Compound  Space group  Theory  Result
La6GaGe2  Immm  r2SCAN meta-GGA  Curie point T_c 14 K; T_ord (mean field) 20 K; paramagnetic Curie temperature θ_p 15 K; magnon bandwidth 282 meV
HfNb  No. 11  r2SCAN meta-GGA  hafnium electric field gradient (V_zz) -3.84 ×10²¹ V/m²; (V_xx − V_yy)/V_zz at the Hf site 0.07; Hf quadrupolar coupling constant C_Q (absolute value) 313 MHz; highest Hf NQR frequency 67.0 MHz; niobium electric field gradient (V_zz) -3.14 ×10²¹ V/m²; (V_xx − V_yy)/V_zz at the Nb site 0.93
Cs2PdPo2  Immm  r2SCAN+rVV10 shifted to the HSE06 gap  theoretical excess of the optical onset over the energy gap 0.94 eV; photon energy hν at the 10 per micron onset of direct absorption 1.89 eV; limiting efficiency of a 0.5-micrometre-thick solar cell based on the direct absorption spectrum 9.8 %
Ba3Pd2Sb4  No. 12  r2SCAN+rVV10  per-atom electron population of the occupied Ba(5p) states 6.0; occupied Ba 5p band center relative to the Fermi level -13.80 eV; per-atom electron population of the occupied Pd(4d) states 9.4; occupied Pd 4d band center relative to the Fermi level -3.10 eV; per-atom electron population of the occupied Sb(5s) states 1.7; occupied Sb 5s band center relative to the Fermi level -9.34 eV